Relaxed structures from a DFT study of Ni on Ga's site at the P core of the 30° Shockley partial in GaP (F-43m)

They can include metastable forms and reference structures, such as a clean host or a free molecule. Learned potentials proposed many of the starting structures, and made any amorphous part.

The defect in the dipole's cell (Ga287NiP288, net moment 1 μB), relaxed in r2SCAN:
576
Lattice="20.6184 -18.908 0.9328 19.5518 18.908 -0.8187 0 0 15.4207" pbc="T T T"
P 12.014 9.039 -0.338
Ga 27.62 9.842 -0.28
P 16.534 5.895 -0.172
Ga 25.436 6.682 -0.191
P 18.737 9.03 -0.156
P 25.411 9.035 -0.201
Ga 14.257 9.821 -0.224
Ga 20.964 9.811 -0.151
P 14.282 12.191 -0.202
P 21.069 2.74 -0.061
Ga 16.595 3.538 -0.108
Ga 23.281 3.532 -0.083
P 23.223 5.889 -0.141
Ga 18.763 6.672 -0.141
P 20.963 12.166 -0.119
Ga 23.183 12.949 -0.147
Ga 16.526 12.969 -0.13
P 16.586 15.332 -0.051
P 23.198 15.297 -0.075
Ga 18.831 16.131 -0.024
P 12.446 -0.428 0.131
Ga 14.605 0.398 0.053
Ga 21.176 0.382 0.051
Ga 25.821 -2.756 0.243
Ga 12.475 -2.788 0.266
P 28.166 -6.685 0.398
P 30.423 -3.46 0.403
Ga 10.303 -6.013 0.455
Ga 30.404 -5.853 0.49
P 10.32 -3.694 0.463
P 8.067 -6.729 0.563
Ga 5.85 -2.821 0.654
Ga 32.692 -2.705 0.821
P 6.022 -0.506 0.951
Ga 3.862 0.363 0.99
P 39.627 -0.409 1.051
Ga 37.426 0.4 1.103
P 32.857 -0.353 1.21
P 4.099 2.725 1.184
Ga 6.402 3.399 1.329
Ga 33.164 3.617 1.439
P 6.413 5.814 1.368
P 33.201 5.963 1.473
Ga 8.643 6.637 1.519
P 9.06 -0.439 1.555
P 10.99 2.72 1.639
P 30.954 2.89 1.612
Ga 28.755 6.741 1.614
P 28.742 9.084 1.628
Ga 10.892 9.847 1.566
Ga 13.21 3.534 1.734
P 13.166 5.897 1.663
P 26.559 5.907 1.727
Ga 15.401 6.679 1.74
P 15.386 9.042 1.717
Ga 24.3 9.819 1.737
P 17.724 2.747 1.844
P 24.404 2.746 1.847
Ga 26.607 3.548 1.79
P 19.885 5.888 1.795
Ga 22.107 6.673 1.787
P 22.08 9.03 1.773
Ga 17.621 9.821 1.768
P 17.633 12.182 1.799
P 24.296 12.172 1.763
Ga 19.864 12.968 1.817
P 28.886 -0.395 1.903
Ga 19.946 3.529 1.855
P 19.91 15.327 1.896
Ga 22.137 16.127 1.882
P 15.643 -0.396 2.03
P 22.319 -0.408 1.981
Ga 11.218 0.385 1.96
Ga 17.855 0.392 1.993
Ga 24.526 0.388 1.953
P 18.014 -16.141 2.116
Ga 20.247 -15.351 2.092
P 20.231 -3.547 2.109
Ga 15.768 -2.754 2.128
Ga 22.454 -2.766 2.116
P 20.303 -12.988 2.167
Ga 15.868 -12.175 2.22
Ga 22.541 -12.212 2.187
P 15.868 -9.82 2.241
P 22.555 -9.846 2.209
Ga 18.091 -9.042 2.204
P 18.066 -6.685 2.186
P 24.78 -6.705 2.228
Ga 20.29 -5.906 2.175
P 13.562 -3.55 2.21
P 26.97 -3.545 2.208
Ga 30.937 0.631 2.237
Ga 24.794 -9.073 2.258
Ga 13.607 -5.906 2.256
Ga 27.013 -5.91 2.298
Ga 9.125 -2.752 2.276
Ga 29.199 -2.719 2.251
P 29.28 -9.882 2.402
Ga 11.415 -9.056 2.366
P 11.398 -6.707 2.39
P 31.531 -6.675 2.449
Ga 6.958 -5.946 2.507
P 6.96 -3.606 2.545
Ga 33.782 -5.916 2.649
Ni 7.242 0.368 2.595
P 33.836 -3.549 2.728
Ga 36.103 -2.777 2.819
P 2.715 -0.418 2.872
Ga 0.53 0.401 2.907
P 36.334 -0.417 3.018
Ga 34.147 0.371 3.106
P 7.592 2.499 3.244
P 34.251 2.76 3.318
Ga 32.098 6.737 3.42
Ga 9.762 3.436 3.503
P 9.788 5.833 3.472
P 29.86 6.025 3.539
P 12.019 9.043 3.518
Ga 29.884 3.704 3.552
Ga 12.015 6.662 3.567
Ga 14.258 9.826 3.633
Ga 27.631 9.846 3.575
P 14.349 2.746 3.704
P 27.729 2.759 3.705
P 16.529 5.89 3.683
P 23.231 5.892 3.713
Ga 18.76 6.673 3.715
Ga 25.445 6.689 3.661
P 18.742 9.035 3.698
P 25.418 9.044 3.653
Ga 20.97 9.824 3.703
P 14.278 12.196 3.656
P 20.981 12.186 3.733
Ga 16.52 12.971 3.73
Ga 23.207 12.986 3.702
Ga 27.799 0.377 3.846
P 21.077 2.743 3.792
Ga 16.584 3.528 3.751
Ga 23.288 3.533 3.77
P 16.572 15.333 3.815
P 23.262 15.349 3.773
Ga 18.813 16.131 3.837
P 19.004 -0.402 3.914
P 25.608 -0.409 3.916
Ga 14.446 0.394 3.918
Ga 21.211 0.386 3.902
P 21.342 -16.142 4.013
Ga 23.597 -15.366 4.034
Ga 19.111 -2.759 4.027
P 12.198 -0.404 4.002
Ga 16.91 -15.343 4.061
P 16.966 -12.979 4.13
P 23.653 -12.998 4.113
Ga 19.193 -12.196 4.101
P 19.202 -9.834 4.128
Ga 21.433 -9.056 4.131
P 21.412 -6.694 4.112
Ga 16.952 -5.902 4.114
Ga 23.645 -5.919 4.139
P 23.587 -3.557 4.066
P 16.897 -3.545 4.052
Ga 12.415 -2.754 4.119
Ga 25.814 -2.762 4.101
Ga 25.904 -12.231 4.184
P 25.922 -9.855 4.197
Ga 14.76 -9.041 4.18
P 14.736 -6.688 4.167
P 28.171 -6.677 4.249
P 30.439 -3.449 4.246
P 12.545 -9.831 4.26
Ga 28.162 -9.06 4.3
Ga 10.247 -5.862 4.294
Ga 30.41 -5.843 4.339
P 10.189 -3.469 4.28
P 8.059 -6.711 4.419
Ga 5.925 -2.684 4.476
P 6.161 -0.298 4.456
Ga 32.729 -2.737 4.66
Ga 31.01 0.627 4.727
Ga 3.928 0.391 4.768
P 39.578 -0.408 4.928
Ga 37.386 0.402 4.99
P 4.109 2.758 5.017
P 33.06 -0.411 5.054
Ga 6.407 3.49 5.051
P 6.409 5.87 5.177
Ga 33.191 3.623 5.266
P 33.212 5.967 5.326
P 30.996 2.873 5.426
Ga 8.649 6.653 5.354
Ga 10.894 9.855 5.418
P 10.959 2.682 5.515
P 13.156 5.877 5.523
Ga 28.755 6.745 5.489
P 28.743 9.087 5.491
Ga 13.196 3.507 5.606
Ga 26.607 3.549 5.618
P 19.887 5.889 5.648
P 26.558 5.909 5.582
Ga 15.394 6.668 5.596
Ga 22.108 6.674 5.638
P 15.384 9.034 5.57
P 22.08 9.032 5.627
Ga 17.62 9.817 5.622
Ga 24.299 9.819 5.588
P 24.288 12.174 5.618
P 29.074 -0.342 5.747
P 17.729 2.747 5.695
P 24.404 2.746 5.705
Ga 19.949 3.53 5.707
P 17.638 12.179 5.651
Ga 19.87 12.971 5.667
P 19.92 15.331 5.741
Ga 22.149 16.14 5.714
P 15.659 -0.401 5.819
Ga 17.866 0.391 5.811
Ga 24.516 0.388 5.833
Ga 20.235 -15.344 5.947
P 22.312 -0.408 5.855
P 18.003 -16.138 5.974
P 20.299 -12.982 6.022
Ga 22.536 -12.201 6.036
P 18.067 -6.683 6.046
Ga 20.291 -5.906 6.033
P 13.563 -3.557 6.024
P 20.231 -3.546 5.97
Ga 15.768 -2.758 5.964
Ga 22.454 -2.767 5.975
Ga 11.162 0.369 6.02
Ga 15.876 -12.171 6.072
P 15.872 -9.817 6.1
P 22.555 -9.837 6.063
Ga 24.795 -9.062 6.11
Ga 18.094 -9.041 6.061
P 24.788 -6.693 6.081
Ga 13.61 -5.913 6.092
Ga 27.025 -5.896 6.149
P 26.996 -3.525 6.058
Ga 29.23 -2.684 6.093
Ga 11.416 -9.057 6.183
P 11.398 -6.709 6.171
P 29.283 -9.87 6.253
P 31.53 -6.668 6.304
Ga 9.15 -2.865 6.344
Ga 6.94 -5.928 6.353
P 6.929 -3.572 6.404
Ga 33.781 -5.916 6.513
P 33.829 -3.549 6.602
Ga 7.042 0.413 6.583
Ga 36.091 -2.768 6.687
P 2.745 -0.401 6.663
Ga 0.553 0.404 6.728
P 36.278 -0.402 6.917
P 9.132 -0.577 7.021
Ga 34.085 0.436 7.005
P 7.469 2.727 7.043
P 34.245 2.796 7.18
P 9.77 5.843 7.324
Ga 32.095 6.744 7.269
Ga 9.757 3.455 7.353
Ga 29.894 3.604 7.372
P 29.881 5.958 7.387
Ga 12.009 6.661 7.42
P 12.016 9.042 7.37
Ga 27.616 9.849 7.423
P 16.536 5.897 7.538
Ga 25.437 6.681 7.513
P 25.41 9.036 7.506
Ga 14.26 9.819 7.487
P 14.285 12.188 7.509
Ga 27.9 0.431 7.642
P 14.378 2.743 7.561
P 21.071 2.741 7.648
P 27.717 2.778 7.555
Ga 16.599 3.539 7.604
Ga 23.283 3.533 7.622
P 23.223 5.89 7.568
Ga 18.765 6.675 7.569
P 18.74 9.034 7.554
Ga 20.967 9.818 7.558
P 20.968 12.177 7.589
Ga 16.528 12.968 7.581
Ga 23.189 12.966 7.56
P 23.209 15.322 7.629
P 16.59 15.331 7.663
Ga 18.834 16.133 7.688
P 12.461 -0.439 7.83
P 18.964 -0.401 7.772
P 25.689 -0.396 7.755
Ga 14.618 0.396 7.756
Ga 21.178 0.382 7.76
P 21.347 -16.138 7.858
Ga 16.918 -15.336 7.922
Ga 23.596 -15.346 7.867
P 16.88 -3.541 7.907
P 23.601 -3.548 7.92
Ga 19.098 -2.758 7.882
Ga 25.831 -2.754 7.948
P 16.968 -12.974 7.988
P 23.651 -12.985 7.963
Ga 19.196 -12.192 7.959
Ga 25.903 -12.23 8.026
P 25.922 -9.853 8.049
P 19.207 -9.831 7.985
Ga 21.437 -9.052 7.988
Ga 14.751 -9.039 8.035
P 14.721 -6.683 8.023
P 21.42 -6.69 7.967
Ga 16.941 -5.899 7.97
Ga 23.652 -5.912 7.993
Ga 12.484 -2.802 7.972
P 12.527 -9.811 8.113
P 28.168 -6.677 8.106
Ga 10.309 -6.043 8.146
P 10.334 -3.731 8.139
P 30.423 -3.454 8.106
Ga 28.162 -9.06 8.154
Ga 30.407 -5.849 8.196
P 8.06 -6.716 8.257
Ga 5.86 -2.773 8.37
Ga 32.694 -2.734 8.523
P 5.905 -0.4 8.489
Ga 3.756 0.42 8.642
P 39.634 -0.407 8.775
Ga 37.44 0.401 8.827
P 32.913 -0.374 8.907
P 4.062 2.769 8.877
Ga 6.338 3.529 8.95
P 6.389 5.895 9.047
Ga 33.197 3.631 9.14
P 33.207 5.974 9.182
Ga 8.643 6.652 9.218
P 9.198 -0.59 9.291
P 10.988 2.698 9.34
P 30.975 2.918 9.333
Ga 28.755 6.741 9.316
P 28.741 9.085 9.33
Ga 10.894 9.849 9.274
Ga 13.213 3.527 9.447
P 13.163 5.891 9.373
P 26.558 5.909 9.434
P 15.386 9.039 9.428
Ga 24.299 9.817 9.443
Ga 26.603 3.552 9.487
P 19.885 5.888 9.505
Ga 15.4 6.675 9.451
Ga 22.106 6.674 9.495
P 22.079 9.031 9.482
Ga 17.621 9.819 9.479
P 17.636 12.182 9.511
P 24.293 12.171 9.468
Ga 19.868 12.968 9.528
P 17.726 2.746 9.555
P 24.403 2.747 9.555
Ga 19.947 3.53 9.564
P 19.916 15.329 9.607
Ga 22.146 16.128 9.588
P 15.648 -0.399 9.736
P 22.325 -0.408 9.69
P 28.923 -0.393 9.659
Ga 11.294 0.372 9.684
Ga 17.857 0.39 9.701
Ga 24.534 0.389 9.658
Ga 30.981 0.641 9.741
P 18.018 -16.139 9.827
Ga 20.248 -15.344 9.801
P 20.233 -3.546 9.819
Ga 15.772 -2.757 9.837
Ga 22.457 -2.767 9.826
P 20.304 -12.983 9.879
Ga 15.877 -12.17 9.929
Ga 22.539 -12.202 9.895
P 22.555 -9.838 9.921
Ga 18.095 -9.041 9.915
P 18.067 -6.683 9.897
P 24.783 -6.698 9.939
Ga 20.293 -5.906 9.886
P 13.567 -3.557 9.918
P 26.98 -3.538 9.919
P 15.87 -9.817 9.952
Ga 24.794 -9.066 9.967
Ga 13.609 -5.914 9.963
Ga 27.018 -5.907 10.008
Ga 9.181 -2.877 9.992
Ga 29.218 -2.738 9.973
P 29.28 -9.872 10.11
Ga 11.417 -9.062 10.072
P 11.4 -6.716 10.094
P 31.532 -6.674 10.158
Ga 6.954 -5.95 10.206
P 6.966 -3.601 10.246
Ga 7.2 0.388 10.321
Ga 33.785 -5.923 10.36
P 33.839 -3.555 10.438
Ga 36.106 -2.781 10.532
P 2.73 -0.413 10.577
Ga 0.538 0.4 10.63
P 36.335 -0.417 10.74
Ga 34.159 0.399 10.811
P 7.502 2.699 10.868
P 34.264 2.775 11.029
Ga 32.099 6.74 11.131
Ga 9.781 3.436 11.198
P 9.776 5.83 11.177
P 29.86 6.028 11.246
P 12.015 9.039 11.227
Ga 29.859 3.708 11.258
Ga 12.012 6.656 11.276
Ga 14.256 9.823 11.344
Ga 27.631 9.84 11.277
P 14.352 2.742 11.416
P 27.712 2.773 11.417
P 16.528 5.888 11.395
P 23.228 5.891 11.421
Ga 18.76 6.671 11.425
Ga 25.442 6.689 11.368
P 18.74 9.031 11.409
P 25.416 9.042 11.36
Ga 20.968 9.818 11.414
P 14.278 12.194 11.369
P 20.978 12.178 11.444
Ga 16.521 12.969 11.441
Ga 23.204 12.967 11.415
P 21.075 2.742 11.5
Ga 16.586 3.528 11.462
Ga 23.284 3.534 11.476
P 16.576 15.333 11.527
P 23.253 15.327 11.482
Ga 18.819 16.129 11.549
P 19 -0.403 11.623
P 25.609 -0.409 11.625
Ga 14.469 0.391 11.634
Ga 21.206 0.385 11.606
Ga 27.787 0.404 11.566
P 21.339 -16.141 11.725
Ga 23.584 -15.35 11.746
Ga 19.11 -2.761 11.737
P 12.229 -0.416 11.726
Ga 16.93 -15.338 11.775
P 16.97 -12.976 11.844
P 23.648 -12.989 11.828
Ga 19.199 -12.195 11.817
P 19.204 -9.833 11.842
Ga 21.436 -9.056 11.847
P 21.414 -6.694 11.825
Ga 16.951 -5.903 11.825
P 23.59 -3.557 11.778
P 16.896 -3.546 11.764
Ga 12.432 -2.768 11.833
Ga 25.817 -2.765 11.813
Ga 25.894 -12.219 11.901
P 25.92 -9.848 11.912
Ga 14.759 -9.041 11.891
P 14.733 -6.689 11.88
Ga 23.648 -5.921 11.854
P 12.541 -9.828 11.974
Ga 28.161 -9.061 12.013
P 28.169 -6.679 11.962
Ga 10.257 -5.892 12.01
P 10.214 -3.507 12.011
P 30.434 -3.467 11.966
P 8.06 -6.719 12.118
Ga 30.41 -5.861 12.054
Ga 5.931 -2.791 12.227
P 6.174 -0.431 12.332
Ga 32.715 -2.759 12.363
Ga 3.943 0.382 12.468
Ga 30.964 0.64 12.646
P 33.016 -0.409 12.72
P 39.596 -0.41 12.655
Ga 37.395 0.402 12.713
P 4.097 2.745 12.724
Ga 6.363 3.501 12.811
P 6.403 5.874 12.895
Ga 33.201 3.627 12.979
P 33.207 5.97 13.039
P 30.984 2.904 13.137
Ga 8.648 6.647 13.072
Ga 10.893 9.848 13.13
P 10.947 2.678 13.219
P 13.152 5.876 13.233
Ga 28.75 6.749 13.2
P 28.74 9.089 13.199
Ga 13.191 3.506 13.312
Ga 26.591 3.558 13.338
P 26.553 5.915 13.292
Ga 15.392 6.666 13.307
Ga 22.107 6.67 13.349
P 15.382 9.032 13.281
P 22.077 9.026 13.338
Ga 17.619 9.814 13.333
Ga 24.297 9.809 13.3
P 24.288 12.16 13.331
P 17.729 2.746 13.405
P 24.394 2.747 13.412
Ga 19.949 3.529 13.417
P 19.886 5.886 13.358
P 17.638 12.178 13.362
Ga 19.871 12.967 13.38
Ga 22.158 16.127 13.431
P 15.661 -0.402 13.54
P 29.019 -0.365 13.473
Ga 17.867 0.39 13.524
Ga 24.498 0.389 13.538
P 19.925 15.328 13.453
P 22.3 -0.411 13.559
P 18.009 -16.139 13.692
Ga 20.245 -15.349 13.669
P 20.302 -12.987 13.739
Ga 20.289 -5.907 13.745
P 13.565 -3.557 13.746
P 20.228 -3.548 13.681
Ga 15.77 -2.758 13.679
Ga 22.451 -2.768 13.685
Ga 11.164 0.364 13.723
Ga 15.876 -12.171 13.785
Ga 22.541 -12.208 13.762
P 15.869 -9.817 13.812
P 22.557 -9.843 13.78
Ga 24.799 -9.074 13.835
Ga 18.093 -9.042 13.773
P 18.064 -6.684 13.757
P 24.788 -6.702 13.799
Ga 13.609 -5.912 13.808
P 26.989 -3.53 13.774
Ga 29.23 -2.716 13.821
Ga 11.413 -9.054 13.904
P 11.395 -6.704 13.901
Ga 27.023 -5.903 13.865
P 29.282 -9.876 13.964
P 31.529 -6.675 14.018
Ga 6.952 -5.974 14.072
P 6.95 -3.639 14.136
Ga 9.154 -2.877 14.059
Ga 33.778 -5.912 14.223
P 33.82 -3.54 14.313
Ga 36.085 -2.768 14.394
P 2.815 -0.417 14.397
Ga 7.064 0.356 14.427
Ga 0.601 0.392 14.454
P 36.241 -0.399 14.613
P 9.164 -0.592 14.703
Ga 34.034 0.439 14.738
P 7.468 2.691 14.757
P 34.234 2.797 14.897
P 9.767 5.835 15.037
Ga 32.089 6.743 14.988
Ga 9.755 3.445 15.074
Ga 29.874 3.611 15.115
P 29.872 5.963 15.095
Ga 12.006 6.658 15.133
P 14.373 2.745 15.269
P 27.7 2.778 15.262
Ga 27.85 0.429 15.375
P 18.962 -0.401 15.486
P 25.651 -0.4 15.454
P 21.362 -16.149 15.578
Ga 23.616 -15.376 15.609
Ga 16.912 -15.339 15.635
P 23.594 -3.552 15.63
P 16.879 -3.541 15.621
Ga 19.097 -2.758 15.594
P 16.964 -12.977 15.7
P 23.661 -13.01 15.684
Ga 19.193 -12.196 15.672
P 19.204 -9.834 15.696
Ga 21.435 -9.056 15.701
Ga 14.748 -9.038 15.748
P 14.719 -6.682 15.737
P 21.416 -6.693 15.678
Ga 16.939 -5.899 15.682
Ga 23.648 -5.916 15.706
Ga 25.917 -12.267 15.774
P 25.927 -9.881 15.774
P 12.524 -9.811 15.828
Ga 28.161 -9.07 15.87
